Calculated properties

| Compound | Symmetry | Case | Theory | Remark | Result |
|---|---|---|---|---|---|
| Fe3O5 | Amm2, No. 38 | - | MACE-MPA-0 (machine-learned potential) | doubtful | shear modulus (Hill average) 58.11 GPa; Young's modulus (Hill average) 154.3 GPa; Poisson's ratio (Hill average) 0.328; longitudinal speed of sound in a polycrystal 7.290 km/s; transverse speed of sound in a polycrystal 3.691 km/s; elastic Debye temperature 537.4 K |
| WReSe4 | P-6m2, No. 187 | - | PBE+D3(BJ) | - | density of states within about 0.2 eV of the Fermi level 0.547 states/eV per atom; spin polarisation near the Fermi level 10.45 %; largest spin moment on one atom 0.321 μB |
| Ni7Al2Ge2 | P-6m2, No. 187 | - | PET-OMat-S (machine-learned potential) | - | formation energy -0.4 eV per atom |
| CdI2-type PtSe2 | - | +1.6% biaxial strain in the (0001) plane | PBE+D3(BJ) | - | strain normal to the (0001) plane -2.156 % |